Computed values

DFT (r2SCAN) gives a freestanding nanowire (growth direction [110], diameter 0.48 nm) of dimolybdenum nitride (Mo2N) in I4_1/amd (9 atoms per repeat, as Mo6N3) (remark: not checked against measurements; partly reconstructed from the ideal cut; magnetic here, unlike the bulk, perhaps spuriously) an energy per atom relative to the bulk crystal at 0 K of 1.539 eV/atom and a surface excess energy based on nominal area at 0 K of 2.46 J/m^2.

DFT (r2SCAN) gives a freestanding 0.79 nm (10-10) film of niobium disilicide (NbSi2) in P6_222 (11 atomic layers, both faces Si-terminated and cut 0.66 Å above the next Si layer) (remark: not checked against measurements) an energy ΔE above the bulk crystal at T = 0 K with diamond-phase Si as the reservoir for atoms in excess of stoichiometry of 0.458 eV/atom and a 0 K surface excess energy per nominal area with a diamond-cubic silicon reservoir for off-stoichiometric atoms of 1.97 J/m^2.